First-principles data

According to r2SCAN meta-GGA, a complex of a N dopant on an As site and an As antisite on the Ga site (NAs–AsGa) in zinc-blende gallium arsenide (charge 0) has a net atomic charge from Bader analysis for one As atom 1.5 Å from the center of the defect of 0.18 e, an average net Bader charge of 3 gallium atoms at a distance of 2.6 Å from the defect centre of 0.94 e, an average net Bader charge of 3 arsenic atoms at a distance of 3.4 Å from the defect centre of -0.50 e, an average net Bader charge of 5 arsenic atoms at a distance of 3.9 Å from the defect centre of -0.67 e and an average net Bader charge of 3 arsenic atoms at a distance of 4.8 Å from the defect centre of -0.67 e.